DFT results

monoclinic HfO2 (space group P21/c), Zr on Hf's site next to a vacancy of O, on the O site with 4 Hf neighbours at a mean 2.20 Å, net spin 0 μB at charge 0 and 1 μB at charge -1 / DFT-HSE06 (remark: such energies were too low in their lab check) / Franck-Condon photoionization energy for electron release from charge -1 1.36 eV
gaseous MoI4⁻, quartet, anion of: molybdenum tetraiodide / PBE0-D3(BJ)//ωB97X-D3(BJ) (remark: the doublet is spin-contaminated, so the true gap may differ much) / doublet–quartet electronic energy gap (E_D − E_Q) 0.47 eV
(30-34) twin boundary in MoP with the WC structure / RPBE (remark: not checked against measurements) / separation energy 2.63 J/m²
bare Cu(111), reaction [C5H4N]* + HfCl4 → Cl* + [C5H4N]HfCl3* at a full inhibitor layer of pyridine (bound by pyridine → C5H4N* + ½ H2; 4.7 per nm²), less one molecule per cell,, 1.48 nm² cell, gas at 10 Pa / transition-state theory on rev-vdW-DF2//r2SCAN+rVV10 (remark: not checked against measurements; from a constrained structure, not a true saddle; the product can fall back, so it assumes a further step that takes 1 s; with estimated vibrations) / base-10 logarithm of the per-site net rate in s⁻¹ at 150 °C, assuming no competing reactions -15.7 / base-10 logarithm of the per-site net rate in s⁻¹ at 250 °C, assuming no competing reactions -15.0 / base-10 logarithm of the per-site net rate in s⁻¹ at 350 °C, assuming no competing reactions -14.5
gas-phase dissociation Al(allyl)3 → Al(allyl)2 + allyl / PBE0-D3(BJ)//ωB97X-D3(BJ) (remark: not checked against measurements) / ΔE_diss(0 K) 2.53 eV
Rh adatom on the Al/Rh-terminated (211) surface of CsCl-type RhAl, bulk-terminated surface / DFT-PBEsol (remark: not checked against measurements; this ideal face wouldn't be stable in equilibrium) / effective formation energy at 300 °C relative to the stoichiometric bulk crystal 1.22 eV
HfZrO4 (space group Pc), Ga on Hf's site, polar orthorhombic phase, Hf and Zr in alternate (001) planes, charge +1, spin 1, about C1 symmetry, nucleus: Hf with 7 O at 2.02 to 2.23 Å, 3.76 Å from the atom with the most spin / r2SCAN on HSE06 geometries (remark: a lower, rearranged state exists; the isotropic part lacks core polarization) / isotropic hyperfine coupling constant of ¹⁷⁷Hf -12.2 MHz / ¹⁷⁷Hf anisotropic hyperfine parameter b (A∥ = a + 2b) -0.30 MHz
CHC adsorbed on Ru(0001) with a precoverage of 3.9 CO nm⁻², 1.02 nm² of surface per periodic cell / rev-vdW-DF2 (remark: this method missed its lab check on clean surfaces) / formation energy relative to CH₄(g) and H₂(g) 1.90 eV / weakening of adsorption relative to the clean surface (positive if weaker) 0.06 eV
theta-Al₂O₃, oxygen–aluminum divacancy (V_O–V_Al), charge 0, spin 1/2, on the Al site with 4 O at a mean 1.77 Å and the O site with 3 Al at a mean 1.83 Å, about Cs symmetry, nucleus: Al with 6 O at 1.88 to 1.96 Å, part of the defect, 3.6 Å from the atom with the most spin / PBEsol on HSE06 geometries / aluminum-27 nuclear quadrupole coupling eQV_zz/h 6.14 MHz / spin density integrated over the atom's Voronoi cell -0.001 electrons
gaseous SnCl(OH)2, name: chlorodihydroxotin / binary-encounter-Bethe (BEB) theory on Hartree-Fock orbitals with an ωB97M-V threshold (remark: not checked against measurements) / total ionisation cross section σ_ion for 10 eV electrons 0.0629 Å² / total ionisation cross section σ_ion for 12 eV electrons 0.244 Å² / total ionisation cross section σ_ion for 15 eV electrons 1.06 Å² / total ionisation cross section σ_ion for 20 eV electrons 3.19 Å² / total ionisation cross section σ_ion for 30 eV electrons 6.32 Å² / total ionisation cross section σ_ion for 50 eV electrons 9.00 Å²
clean Si(001)-(2×1), reaction GeH3SiH3(g) → GeH3* + SiH3* (dissociative adsorption; the two halves go to opposite ends of two neighbouring dimers) at whichever two nearby dimer atoms give the lowest path (bare Si and bare Si), cell cross-section 2.36 nm² parallel to the surface / r2SCAN+rVV10 (remark: other bonds change too) / change in activation energy on including ZPE, with the adsorbed state as the initial state -0.06 eV / difference in zero-point energy between the transition state and the separated reactants -0.04 eV / zero-point vibrational energy (ZPVE) correction to the reaction energy of the product relative to the separated reactants 0.05 eV
reaction HF* + O* → OH* + F* on Co(0001) / rev-vdW-DF2 (remark: not checked against measurements) / energy of reaction with all species adsorbed separately -0.58 eV
amorphous InGaZnO4 (cooled at 3 K/ps), Zn atom (bonded to 4 O; 2.27 Å from the defect) at interstitial H (charge -1; as H on metal; nearest metals In at 1.8 Å, Zn at 1.9 Å, Zn at 2.1 Å, Zn at 2.3 Å and In at 3.2 Å) / HSE06 on r2SCAN geometries (remark: such values missed their lab check; a learned potential made the glass; usually not the lowest form at this charge; includes a lasting rearrangement of the glass; the sign means little, as η is near 1) / zinc-67 quadrupolar coupling C_Q -22.5 MHz
tetragonal PbTiO₃ (space group P4mm), phosphorus dopant on a lead site / DFT-HSE06 (remark: the host's gap is unsure; this method missed its lab check) / ε(3+/+) − E_v 1.43 eV / E_c − ε(3+/+) 1.71 eV / ε(+/0) − E_v 2.75 eV / E_c − ε(+/0) 0.40 eV
(B, La)-codoped w-AlN with B on 4.17% and La on 4.17% of cation sites, cell and ions relaxed to zero stress, single Al₄₄B₂La₂N₄₈ SQS cell / DFT-r2SCAN (remark: the same calculation in r2SCAN+rVV10 missed its lab check) / electromechanical coupling coefficient k_t² 6.3 %
planar-constrained hexagonal h-ZnO with 25% of the cations replaced by Be, cell and ions relaxed to zero stress, single Zn₃₆Be₁₂O₄₈ SQS cell / HSE06 on r2SCAN+rVV10 geometries (remark: not checked against measurements) / energy above the wurtzite phase 179.4 meV per formula unit
surface-fluorinated β-Ga₂O₃(010), 11.6 F nm⁻², ligand transfer F* + AlCl(CH3)2 → Cl* + AlF(CH3)2, which hands Cl to a top Ga atom (originally bonded to 3 F and 2 O; already with 2 Cl in place of as many F), simulation cell with a 1.37 nm² cross-section parallel to the surface / ωB97M-V//r2SCAN+rVV10 (remark: r2SCAN+rVV10 missed its lab check on barriers; a higher saddle may lie on the way; the surface is metastable, as it has a lower form) / barrier height measured from the adsorbed state 0.67 eV / apparent activation barrier relative to the separated reactants -1.49 eV
HCHO(a) → CH₂(a) + O(a) on the Al-terminated (001) face of θ-CuAl₂ / rev-vdW-DF2 / length of the breaking C-O bond in the transition state 2.24 Å / rigid-slab imaginary frequency at the first-order saddle point, given as a positive number 273 cm^-1 / net atomic Bader charges summed over the adsorbate in the transition state -2.17 e / ZPE(TS) − ZPE(reactant state) -0.10 eV
otherwise hydrogen-terminated Si(110) surface, reaction Si2H5* + H* → SiH2* + SiH4(g) (elimination from an adsorbed fragment; the group's SiH3 leaves with the other site's H, and its Si atom bonds to that site) at two bonded surface atoms (Ge-Si2H5 and Ge-H), calculated in a cell of 1.25 square nanometers / r2SCAN+rVV10 / TS bond length of the new Si-H bond 1.52 Å / TS bond length of the new Si-Ge bond 3.28 Å / Si-Si distance at the transition state (a bond that the reaction breaks) 3.54 Å / saddle-point distance R(Ge···H) of the bond broken in the reaction 2.09 Å
Ge, hydrogen-hydrogen pair (Hᵢ–Hᵢ), most favourable atomic arrangement for each defect charge / DFT-HSE06 / minimum principal component of the elastic dipole tensor for q = 0 (positive = expansive) 2.6 eV / second-largest principal component of the elastic dipole tensor for charge state 0 (positive if the defect expands the lattice) 2.8 eV / largest eigenvalue of the defect force-dipole tensor at charge 0 (positive when the defect expands the lattice) 2.8 eV
bare wz-ZnO(10-10), top Zn atom (originally bonded to 3 O) carrying 2 Cl and 1 py (the surface has 2 H on its O atoms; py = pyridine), simulation cell with a 1.34 nm² cross-section parallel to the surface / r2SCAN+rVV10 (remark: a state may be metastable) / Bader atomic charge of Zn 1.23 e / total Bader charge of the ligands -1.15 e / distance the Zn atom is displaced outwards 2.13 Å / length of the shortest bond between Zn and a surface atom 1.93 Å / no. of Zn-surface bonds left 1
amorphous In-Ga-Zn-O (In:Ga:Zn = 3:1:1), O atom (bonded to 4 In; 3.71 Å from the defect) at interstitial H (charge +1; as a hydroxyl; nearest metals In at 2.4 Å, In at 2.8 Å, Zn at 2.8 Å, In at 2.8 Å and In at 2.9 Å) / HSE06 on r2SCAN geometries (remark: such values missed their lab check; a learned potential made the glass) / C_Q(¹⁷O) 3.05 MHz
HfSiO₄ with an amorphous structure, reaction Si-O + H2O → Si-OH + H-O of one molecule with one Si-O bond, reaction at Si in 4-fold O coordination, cleaving a representative 1.61 Å bond to O that is linked to 1 Si and 2 Hf at 96° and 159° to the cleaved bond / transition-state theory on r2SCAN+rVV10 (remark: not checked against measurements; a learned potential made the glass; other bonds change too; may be several orders of magnitude too high; the search is unsure in glasses with a metal; rough, as the saddle's unstable mode wasn't resolved; the attacked bond doesn't fully break; no tunnelling or back reaction) / base-10 logarithm of the per-bond reaction rate in s⁻¹ under equilibrium with the gas phase (p = 1 bar, T = 25 °C) -16.3
MeSO3H adsorbed on bare α-MoO3(010), 0.77 intact molecules per nm² / ωB97M-V//r2SCAN+rVV10 (remark: not checked against measurements) / adsorption energy, defined as E(adsorbate/surface) − E(surface) − E(free adsorbate) -0.60 eV